Task: estimate the r2SCAN result for As₂Ba₃H₄Ni₂ (space group I4/mmm).
Answer: heat of formation -0.67 eV atom⁻¹

Task: estimate the PBE result for MgPt4Al4 (space group P4/m) (wavelength: 633, thickness: 10).
Answer: C* value in CIELAB colour space 2, total solar absorptance of a smooth, flat surface 40 %, T_vis (10 nm film) 37 % and hyperbolic window width ΔE 0.00 eV